{"compound": "Hf5ZrS8(101) surface", "space_group": "Pm, no. 6", "method": "BEEF-vdW, on RPBE's structures", "H adsorption energy (BEEF-vdW) [eV]": -1.05}
{"compound": "Ti3TaSi4(210) surface", "space_group": "Pm, no. 6", "system": "slab: large", "method": "BEEF-vdW, on RPBE's structures", "H adsorption energy (BEEF-vdW) [eV]": -0.02}
{"compound": "TiCuGe", "space_group": "I4/mmm", "system": "(112) surface, slab: large", "method": "BEEF-vdW, on RPBE's structures", "H adsorption energy (BEEF-vdW) [eV]": -0.22}
{"compound": "MgPd2Ga(110) surface", "space_group": "Fm-3m, no. 225", "method": "BEEF-vdW, on RPBE's structures", "H adsorption energy (BEEF-vdW) [eV]": -0.13, "E_ads of CO (BEEF-vdW) [eV]": -0.60, "difference in adsorption energies (H minus CO) at the BEEF-vdW level [eV]": 0.46}